DFT results

Compound	Space group	Method	Result
Ca3In2Si4 (calcium indium silicide)	#12	DFT-r2SCAN	ħω_p (intraband, unscreened) 2.12 eV; smallest principal Drude plasma energy ħω_p 1.19 eV; lowest bulk plasmon energy 13.22 eV; total solar absorptance of an opaque surface 50 %; VLT (10 nm film) 22 %; width of the energy range where the principal components of Re ε differ in sign 0.00 eV
ScCuBaTe2S	#63	r2SCAN+SOC	r2SCAN+SOC band gap 0.43 eV
Ni-Pd-Zn compound Ni2PdZn8	#12	DFT-r2SCAN	average Bader volume of Ni 12.8 Å³; average Bader volume of Pd 17.5 Å³; average Bader volume of Zn 12.5 Å³
HfMn6Al6	Imm2	DFT-r2SCAN	magnetic moment per atom 0.00 μB per atom